First-principles data

| compound | symmetry | system | functional | result |
|---|---|---|---|---|
| AlCu2IrSc4 | R-3m, rhombohedral | Ag_Cu defect, 1 out of 8 | r2SCAN+SOC | electronic DOS in a window of about ±0.4 eV centered on the Fermi energy 0.566 states/eV per atom |
| B11 AuTi | P4/nmm, tetragonal | Ag_Au defect, 6.25% Ag doping | r2SCAN+SOC | electronic DOS in a window of about ±0.4 eV centered on the Fermi energy 0.536 states/eV per atom |
| La3Se2S | P-3m1 | neutral La vacancy (next to 6 Se), 24-atom cell | vdW-DF3-opt2 | electronic DOS in a window of about ±0.4 eV centered on the Fermi energy 0.487 states/eV per atom |
| TiCo6Al5 | Cmmm | neutral Al vacancy (site 3 of 3), 36-atom cell | PBEsol | electronic DOS in a window of about ±0.4 eV centered on the Fermi energy 0.490 states/eV per atom |
| A15 SnNb3 | - | - | r2SCAN+SOC | electronic DOS in a window of about ±0.4 eV centered on the Fermi energy 1.107 states/eV per atom |
| PdMnP | P4/nmm, tetragonal | - | rVV10 | electronic DOS in a window of about ±0.4 eV centered on the Fermi energy 0.535 states/eV per atom; spin polarisation in the vicinity of the Fermi level -40.59 %; highest spin moment of any atom 1.861 μB |
| 1T-CrTe2 | - | neutral V_Cr defect, 27 atoms per supercell | r2SCAN | electronic DOS in a window of about ±0.4 eV centered on the Fermi energy 0.518 states/eV per atom; spin polarisation in the vicinity of the Fermi level 17.10 %; total spin moment ms of the cell 18.97 μB; highest spin moment of any atom 3.069 μB |
| Ga2Rh5Ge | Pbam, orthorhombic | neutral Ge_Ga defect, 32 atoms per supercell | HSEsol | electronic DOS in a window of about ±0.4 eV centered on the Fermi energy 0.377 states/eV per atom |
| Sn6Ru4Y | I-42m, tetragonal | Bi_Sn defect (site 1 of 2), 1 out of 18 | PBEsol | electronic DOS in a window of about ±0.4 eV centered on the Fermi energy 0.522 states/eV per atom |
| Au2RhSc3 | P4/mmm, tetragonal | neutral Au_Rh defect, 24 atoms per supercell | HISS | electronic DOS in a window of about ±0.4 eV centered on the Fermi energy 0.431 states/eV per atom |
| Sn2Al19Pt28La7 | P1, triclinic | widely separated impurity pair | PBEsol | electronic DOS in a window of about ±0.4 eV centered on the Fermi energy 0.318 states/eV per atom; pair interaction energy (negative = attractive) -1.141 eV |
| Heusler Co2MnSi | - | Nb_Si defect, 1 out of 8 | r2SCAN+rVV10 | electronic DOS in a window of about ±0.4 eV centered on the Fermi energy 0.299 states/eV per atom; spin polarisation in the vicinity of the Fermi level 86.82 %; total spin moment ms of the cell 41 μB; highest spin moment of any atom 3.250 μB |